Simulation summary

[r2SCAN shifted to the HSE06 gap] LiAgPd2F8 [#65]: calculated excess of the optical onset over the energy gap = 0.09 eV, direct absorption onset at α = 10 μm⁻¹ = 1.50 eV, α_dir(589 nm) = 19 per μm, theoretical maximum power conversion efficiency of a 0.5 μm thick solar cell from direct absorption = 29.7 %
[r2SCAN+rVV10 shifted to the HSE06 gap] ordered Hg0.5Cd0.5Br [#166]: calculated excess of the optical onset over the energy gap = 0.93 eV, direct absorption onset at α = 10 μm⁻¹ = 3.41 eV, α_dir(589 nm) = 0.00 per μm, theoretical maximum power conversion efficiency of a 0.5 μm thick solar cell from direct absorption = 2.8 %